Calculated properties

We ran RPBE on rescaled r2SCAN geometries on a freestanding (110) thin film (t = 1.12 nm) of W (Im-3m) (slab of 5 atomic layers, ordered Cl adlayer (7 atoms/nm²) on the top surface) (remark: not checked against measurements; the adsorbed atoms are so close that they probably repel and overlap) and found that its adsorption energy per Cl atom relative to ½ Cl2 (negative = bound, no ZPE) is -2.16 eV.